According to scalar-relativistic ωB97M-V, a pair of neutral Cr and Os atoms in vacuum (lowest state found, referenced to the free atoms) (remark: not checked against measurements; lacks spin-orbit coupling, which matters here) has an interaction energy ΔE_int at 1 Å of 129.3 eV, an interaction energy ΔE_int at 1.1 Å of 75.78 eV, an interaction energy ΔE_int at 1.2 Å of 43.48 eV, an interaction energy ΔE_int at 1.3 Å of 24.14 eV, an interaction energy ΔE_int at 1.4 Å of 12.89 eV and an interaction energy ΔE_int at 1.5 Å of 6.268 eV.